HSE06 hybrid DFT run on yttrium scandium oxide (YScO₃) (P3m1) finished: calculated lowest direct band-gap energy E_dir = 5.776 eV
HSE06 hybrid DFT run on SnPtS₂Se₂, atomically thin sheet, under an in-plane biaxial strain of +1.6% finished: ionization potential (IP) = 6.24 eV
SevenNet-0 (machine-learned potential) run on copper scandium gallium carbide (CuScGaC₂) (P-4m2) finished: bulk modulus = 147 GPa
GGA-PBE run on intermetallic Ca₂CoGa₃ (Fmmm) finished: V/N = 20.9 Å3/atom
GGA-PBE run on barium aluminum tantalum oxide (Ba₂AlTaO₆) (P4/mmm) finished: elastic stiffness coefficient c33 = 211.6 GPa, elastic stiffness coefficient c44 = 118.2 GPa, Poisson's ratio (Hill) = 0.226, polycrystalline longitudinal elastic wave velocity vl = 6.362 km/s, speed of sound (shear waves, polycrystal) = 3.786 km/s, Debye temperature from elastic constants = 528.7 K
r2SCAN meta-GGA run on LaZrNO₂ (I2₁2₁2₁) finished: average electron effective mass = 0.67 m0
GGA-PBEsol run on rhombohedral GeTe, ε_biax = +1.5% in the (0001) plane finished: lowest Γ-point phonon frequency excluding acoustic modes (imaginary reported as negative) = 57.35 cm-1
PW91 run on hafnium tantalum nitride (HfTaN₂) (Amm2), uniaxially strained by +1% along [001] finished: DOS within ~0.4 eV of EF = 0.315 states/eV per atom
DFT-LDA run on PbTi₂SiO₈ (P3m1) finished: average electron effective mass = 0.73 m0
r2SCAN meta-GGA run on titanium tungsten oxide (TiWO₅) (I4mm) finished: enthalpy of formation = -2.56 eV atom⁻¹
GGA-PBE run on samarium iron nickel silicide (Sm₄FeNi₂Si₈) (Pmm2) finished: lattice constant a = 4.024 angstrom, lattice parameter b = 4.122 angstrom, length of lattice vector c = 16.11 angstrom
MACE-MPA-0 (machine-learned potential) run on lead tin oxide (PbSnO₃) (Pm-3m), with the lattice vectors of PbTiO₃ finished: polycrystalline longitudinal elastic wave velocity vl = 6.255 km/s, speed of sound (shear waves, polycrystal) = 3.271 km/s, Debye temperature from elastic constants = 468.7 K